First-principles data

TiSiC2 (P3m1), neutral Ti vacancy (site 1 of 3), 36-atom cell, from the pure elements by r²SCAN → formation energy 8.41 eV
InSc5N5Sb (P3m1), Zn_Sc center (site 5 of 5), site fraction 1/15 by MACE-MPA-0 (machine-learned potential) → substitution energy 4.34 eV